Simulation summary

InGaZnO4 (amorphous, low density, 5.24 g/cm³), O atom (bonded to 3 In; 3.61 Å from the defect) at interstitial H (charge -1; as a hydroxyl; nearest metals Zn at 2.4 Å, In at 2.7 Å, Zn at 2.8 Å, In at 2.9 Å and In at 2.9 Å) | LAK on r2SCAN geometries (remark: such values missed their lab check; a learned potential made the glass; it may ionize in a larger cell; metals trap two of the electrons, and in HSE06 such forms are almost never as stable as charge +1) | ¹⁷O quadrupolar coupling constant C_Q 5.69 MHz